Computed values

Calculations on SrGa4O7 (strontium gallium oxide) (space group C2/c) with r²SCAN+rVV10 yield a calculated VBM–CBM gap of 3.18 eV.